First-principles data

the aqueous conversion of [Mg(C2O4)(OH)(H2O)3]⁻ (octahedral, singlet, ligand bound by 2 carboxyl O) to [Mg(C2O4)(OH)(H2O)2]⁻ (trigonal bipyramidal, singlet, ligand bound by 2 carboxyl O) (balanced by liquid water; ligand, in any protonation state: oxalate) was studied in ωB97M-V/SMD//B3LYP-D4 with no outer waters (remark: not checked against measurements), where its standard-state Gibbs free energy change (25 °C) equals -1.5 kJ mol⁻¹.
The reaction Ge-O-H* + ZnEt2 → Ge-O-ZnEt* + C2H6 (next cycle's ligand exchange; following O-H* + GeCl4 → O-GeCl3* + HCl and then O-GeCl3* + H2O → O-GeCl2(OH)* + HCl and then O-GeCl2(OH)* + H2O → O-GeCl(OH)2* + HCl and then O-GeCl(OH)2* + H2O → O-Ge(OH)3* + HCl; the grafted Ge is bonded to one O of the surface) on α-cristobalite SiO2(101) at a hydroxyl coverage of 4.9 nm⁻² (one OH per silanol Si) (1.63 nm² cell) was studied in HSE06-D3(BJ)//r2SCAN+rVV10 with a ωB97M-V cluster correction (remark: not checked against measurements; other bonds change too), where its ΔE from infinitely separated reactants to infinitely separated products equals -1.55 eV, its reaction energy ΔE_r before product desorption, referenced to the separated reactants equals -1.87 eV and its desorption energy E_des of the gaseous product equals 0.32 eV.